Simulation summary

PBE0-D3(BJ)//ωB97X-D3(BJ) gives the reactant complex of the gas-phase protolysis WH(CH3O)Cp2 + CH3OH → W(CH3O)2Cp2 + H2 (singlet spin state) (remark: not checked against measurements) a H_rel (298 K, separated reactants as zero) of -44.5 kJ mol⁻¹.
PW6B95-D3(BJ)//ωB97X-D3(BJ) (ωB97X-V for some structures) gives the reactant-side complex (gas-phase oxidative addition, Ru(C6H6) + SiHCl3 → RuH(SiCl3)(C6H6)) (triplet state) (remark: not checked against measurements) a H_rel (298 K, separated reactants as zero) of -16.5 kJ mol⁻¹.
ωB97M-V//ωB97X-D3(BJ) gives the pre-reaction complex of the gas-phase protolysis NbH3F2 + H2 → NbH4F + HF (singlet spin state) (remark: not checked against measurements) a H_rel (298 K, separated reactants as zero) of -4.0 kJ mol⁻¹.
ωB97M-V//ωB97X-D3(BJ) predicts that the product complex of the gas-phase protolysis TaH2Cp2Cl + HCl → TaHCp2Cl2 + H2 (singlet spin state) (remark: not checked against measurements) has a H_rel (298 K, separated reactants as zero) of -77.0 kJ mol⁻¹.
PW6B95-D3(BJ)//ωB97X-D3(BJ) predicts that the product complex (PC) of the gas-phase ligand-exchange reaction VCl4 + Al(N(CH3)2)3 ⟶ V(N(CH3)2)Cl3 + Al(N(CH3)2)2Cl (S = 1/2) (remark: not checked against measurements) has a H_rel (298 K, separated reactants as zero) of -252.9 kJ mol⁻¹.
r2SCAN-D4//ωB97X-D3(BJ) predicts that an intermediate of the gas-phase reaction Hf(N(CH3)2)3Cp + Si(NH2)4 → Hf(N(CH3)2)2(NH2)Cp + Si(NH2)3(N(CH3)2) (singlet, with both the old and the new bonds; second reactant: a molecular model of an amino group; surface modeled: silicon nitride) (remark: not checked against measurements) has a H_rel (298 K, separated reactants as zero) of -29.5 kJ mol⁻¹.
r2SCAN-D4//ωB97X-D3(BJ) gives the pre-reaction complex of the gas-phase protolysis SnCl2 + CH3CH2OH → Sn(CH3CH2O)Cl + HCl (singlet spin state) (remark: not checked against measurements) a H_rel (298 K, separated reactants as zero) of -78.6 kJ mol⁻¹.
PBE0-D3(BJ)//ωB97X-D3(BJ) gives the product complex of the gas-phase protolysis Sc(Me-amd)3 + H2O2 → Sc(Me-amd)2(OOH) + HMe-amd (singlet; HMe-amd: N,N'-dimethylacetamidine, Me-amd: N,N'-dimethylacetamidinate) (remark: not checked against measurements) a H_rel (298 K, separated reactants as zero) of -112.7 kJ mol⁻¹.
ωB97M-V//ωB97X-D3(BJ) predicts that the reactant complex of the gas-phase protolysis IrCl(CO)3 + HN(CH3)2 → Ir(N(CH3)2)(CO)3 + HCl (singlet) (remark: not checked against measurements) has a H_rel (298 K, separated reactants as zero) of -35.0 kJ mol⁻¹.
r2SCAN-D4//ωB97X-D3(BJ) gives an intermediate of the gas-phase ligand exchange Rh(EtCp)(cod) + AlH3 → RhH(cod) + AlH2(EtCp) (singlet, with both the old and the new bonds; cod: 1,5-cyclooctadiene) (remark: not checked against measurements) a H_rel (298 K, separated reactants as zero) of -70.2 kJ mol⁻¹.
PBE0-D3(BJ)//ωB97X-D3(BJ) gives the pre-reaction complex of the gas-phase protolysis Mo(OH)2Cl3 + H2O → Mo(OH)3Cl2 + HCl (S = 1/2) (remark: not checked against measurements) a H_rel (298 K, separated reactants as zero) of -56.5 kJ mol⁻¹.
r2SCAN-D4//ωB97X-D3(BJ) predicts that the pre-reaction complex of the gas-phase protolysis RuCl4 + CH3CH(CH3)OH → Ru(CH3CH(CH3)O)Cl3 + HCl (singlet spin state) (remark: not checked against measurements; a ground state's spin is unsure) has a H_rel (298 K, separated reactants as zero) of -65.9 kJ mol⁻¹.
r2SCAN-D4//ωB97X-D3(BJ) predicts that the reactant complex (RC) for the abstraction RuF5(g) + GeH3(g) → RuF4(g) + GeH3F(g) (quintet) (remark: not checked against measurements) has a H_rel (298 K, separated reactants as zero) of -77.7 kJ mol⁻¹.
r2SCAN-D4//ωB97X-D3(BJ) gives the reactant complex of the gas-phase abstraction Ru(cymene)(tmm) + CH3 → Ru(cyclo[C(CH(CH3)2)CHCHC(CH2)CHCH])(tmm) + CH4 (doublet; cymene: p-cymene, tmm: trimethylenemethane) (remark: not checked against measurements) a H_rel (298 K, separated reactants as zero) of -2.9 kJ mol⁻¹.
r2SCAN-D4//ωB97X-D3(BJ) gives the reactant complex of the gas-phase protolysis TaH3Cp2 + HBr → TaH2Cp2Br + H2 (singlet spin state) (remark: not checked against measurements) a H_rel (298 K, separated reactants as zero) of -36.8 kJ mol⁻¹.
PBE0-D3(BJ)//ωB97X-D3(BJ) gives the reactant complex of the gas-phase ligand exchange Nb((CH3)3CN)(N(CH3)2)3 + AlH(CH3)2 → NbH((CH3)3CN)(N(CH3)2)2 + Al(N(CH3)2)(CH3)2 (singlet spin state) (remark: not checked against measurements) a H_rel (298 K, separated reactants as zero) of -148.3 kJ mol⁻¹.
r2SCAN-D4//ωB97X-D3(BJ) (ωB97X-V for some structures) gives the product complex of the gas-phase ligand exchange Mo(N(CH3)2)4 + Al(CH3)3 → Mo(N(CH3)2)3(CH3) + Al(N(CH3)2)(CH3)2 (singlet spin state) (remark: not checked against measurements; spin-contaminated) a H_rel (298 K, separated reactants as zero) of -96.0 kJ mol⁻¹.
PBE0-D3(BJ)//ωB97X-D3(BJ) gives the reactant complex (RC) for the abstraction ScBr3(g) + SiCl3(g) → ScBr2(g) + SiBrCl3(g) (S = 1/2) (remark: not checked against measurements) a H_rel (298 K, separated reactants as zero) of -73.0 kJ mol⁻¹.
ωB97M-V//ωB97X-D3(BJ) predicts that an intermediate species in the vapor-phase ligand exchange of Rh(CH2CHCH2)3 with TiCl4 producing Rh(CH2CHCH2)2Cl and Ti(CH2CHCH2)Cl3 (singlet, with both the reactant and the product bonds) (remark: not checked against measurements) has a H_rel (298 K, separated reactants as zero) of -7.7 kJ mol⁻¹.
r2SCAN-D4//ωB97X-D3(BJ) predicts that the exit-channel complex of the gas-phase Ti(CH3)Cl3 + AlI3 → Ti(CH3)Cl2I + AlClI2 ligand exchange (singlet spin state) (remark: not checked against measurements) has a H_rel (298 K, separated reactants as zero) of -56.8 kJ mol⁻¹.
ωB97M-V//ωB97X-D3(BJ) predicts that the reactant complex of the gas-phase reaction Ta(N(CH3)2)5 + SiH3OH → Ta(N(CH3)2)4(OSiH3) + HN(CH3)2 (singlet; second reactant: a molecular model of a lone silanol, in its smallest model; surface modeled: silica) (remark: not checked against measurements) has a H_rel (298 K, separated reactants as zero) of -29.8 kJ mol⁻¹.
ωB97M-V//ωB97X-D3(BJ) gives the reactant complex of the gas-phase oxidative addition Rh(EtCp)(CO) + HBr → RhH(EtCp)Br(CO) (singlet spin state) (remark: not checked against measurements) a H_rel (298 K, separated reactants as zero) of -73.1 kJ mol⁻¹.
ωB97M-V//ωB97X-D3(BJ) gives the post-reactive complex in the gas-phase abstraction reaction of O atoms with Ga(C2H5)3 to give Ga(CH3CH)(C2H5)2 and OH (triplet state) (remark: not checked against measurements) a H_rel (298 K, separated reactants as zero) of -217.5 kJ mol⁻¹.
r2SCAN-D4//ωB97X-D3(BJ) predicts that an intermediate of the gas-phase ligand exchange Ta((CH3)3CN)(N(CH3)2)3 + Al(CH3)2Cl → Ta((CH3)3CN)(N(CH3)2)2Cl + Al(N(CH3)2)(CH3)2 (singlet, with both the reactant and the product bonds) (remark: not checked against measurements) has a H_rel (298 K, separated reactants as zero) of -142.7 kJ mol⁻¹.